Computed values

With DD-PBE0, we obtain for monoclinic Ag2SiSe3 in #9 (pressurized to 1.5 GPa) a computed lowest direct band-gap energy E_dir of 1.935 eV.
Experimentally, In0.4Ga0.6P (alloy, F-43m) has an optical gap of 1.85 eV (continuous film 3-3.5 nm thick on GaP(111), made by In ion implantation and annealing, optical absorption edge extrapolation). With HSE, we obtain for monoclinic ordered In0.4Ga0.6P in #8 (uniaxially strained by -1.2% along [010]) (remark: doubtful: the k-mesh, or the interpolation on it, may be too coarse) a computed lowest direct band-gap energy E_dir of 2.020 eV.
With HSE, we obtain for trigonal ordered Cd0.375Hg0.25Zn0.375S in #156 a computed lowest direct band-gap energy E_dir of 1.608 eV.
Calculations on tetragonal CO2 (carbon dioxide) in #136 (pressurized to 0.5 GPa) with PBEsol+D3 yield a computed lowest direct band-gap energy E_dir of 7.081 eV.